DFT results

Task: estimate the PBE result for ZrSi7C8 [P3m1, no. 156].
Answer: calculated lowest direct band-gap energy E_dir 1.125 eV